First-principles data

| Compound | Space group | System | Functional | Remark | Result |
|---|---|---|---|---|---|
| CH3NH adsorbed on Ni/Si-terminated NiSi(111) | - | - | r2SCAN+rVV10//rev-vdW-DF2 | the same calculation in rev-vdW-DF2 missed its lab check | formation energy (against CH4(g), NH3(g) and H2(g)) -0.23 eV |
| pair of neutral Ca and Hg atoms in vacuum | - | lowest state found, E_int/V_nn, with V_nn the nuclear repulsion energy | scalar-relativistic r2SCAN | not checked against measurements | screening function (2.2 Å apart) 0.000233; screening function (2.4 Å apart) 0.000139; screening function (2.6 Å apart) 6.71e-05; screening function (2.8 Å apart) 2.32e-05; screening function (3 Å apart) -1.55e-06; screening function (3.25 Å apart) -1.63e-05 |
| bare C54 TiSi2(001) surface | - | reaction Hacac → C5H7O2* + H* (by C-H scission, with further changes of bonds; Hacac = acetylacetone (enol)), surface cell area 1.57 nm², p = 10 Pa | transition-state theory on rev-vdW-DF2//r2SCAN+rVV10 | this method missed its lab check on sticking probabilities; assumes that the H is carried off; other bonds change too; the slab has a lower form; with estimated vibrations | log10 of the net rate per site in s⁻¹, ignoring competing reactions (150 °C) -3.3; log10 of the net rate per site in s⁻¹, ignoring competing reactions (250 °C) -0.4; log10 of the net rate per site in s⁻¹, ignoring competing reactions (350 °C) 1.5; log10 of the net rate per site in s⁻¹, ignoring competing reactions (450 °C) 2.9 |
| wurtzite-structure AlN with 8.33% of its cation sites occupied by Lu | - | single-domain (0001) epitaxial film, -3% biaxial strain, alloy modeled by one Al44Lu4N48 SQS | DFT (PBEsol) | not checked against measurements | piezoelectric constant e33 1.12 C/m²; piezoelectric constant e31 -0.77 C/m²; piezoelectric constant e15 -0.56 C/m²; piezoelectric constant e31,f of a clamped film -1.13 C/m² |
| clean Mo(110) | - | surface Mo atom (bonded to H and 10 Mo; level with the adsorbate-free surface's top heavy atom) beside reacted AlHMe2 (split into CH3Al (on Mo), H (on Mo) and CH3 (on Mo)), coverage 0.89 × 10¹⁴ cm⁻² | r2SCAN on r2SCAN+rVV10 geometries | other products may be lower | Bader charge of Mo (ground state) 0.08 e; Bader charge of Mo (with the core hole, counting its charge) -0.35 e |
| C2(ads) → 2 C(ads) on Ru(0001) | - | - | rev-vdW-DF2 | - | C-C distance in the transition state (breaking bond) 2.03 Å; magnitude of the transition state's imaginary frequency (rigid slab) 366 cm-1; net Bader charge on the adsorbate in the transition state -0.99 e; zero-point correction to the forward barrier -0.05 eV |
| MgHg2 | I4/mmm, #139 | geometry optimized at the r²SCAN level | PBEsol + Boltzmann transport with a constant mean free path | the same calculation in r2SCAN missed its lab check | apparent carrier density from the size of the mean Hall coefficient at 295 K 31.7 ×10²² cm⁻³; Hall mobility at 295 K per nm of mean free path 0.151 cm²/(V s) |
| amorphous multicomponent oxide with In, Ga and Zn cations in a mole ratio of 4:2:3 | - | In atom (bonded to 5 O; 3.93 Å from the defect) at an O vacancy holding one H (charge +1; as H on metal; the missing O was bonded to 1 In, 1 Ga and 2 Zn; nearest metals Ga at 1.7 Å, Zn at 2.1 Å, In at 2.5 Å, Zn at 2.8 Å and Zn at 3.5 Å) | DFT (r2SCAN) | not checked against measurements; a learned potential made the glass; without the cell's charged background, about 0.2 eV higher per unit of positive charge; with the core hole its sign may differ | initial-state In 1s binding-energy shift (relative to its element's mean in the defect-free film) 0.15 eV; initial-state In 1s binding-energy shift (relative to the same atom without the defect) 0.27 eV |